Computed values

We ran HSE06 multiphonon capture (equal parabolas, linear coupling) plus radiative capture on arsenic in GaN and found that its log10 of the hole-capture rate coefficient is -6.78 cm³/s.
We ran DFT-r2SCAN on ZrNiSb (Pnma) and found that its net magnetic moment μ is 0.00 μ_B/atom.
When a H interstitial defect (H_i) in BeAl2S4 (Fd-3m) is calculated with r²SCAN, against HSE06's band edges, the depth of the hydrogen interstitial donor level below the conduction band edge is 1.24 eV, the acceptor ionisation energy (E_A − E_V) is 1.92 eV and the distance of the deepest charge transition level from the closer band edge is 1.24 eV.
When ScCuSi (Pnma) is calculated with DFT-r2SCAN, the atomic volume is 15.5 Å³/atom.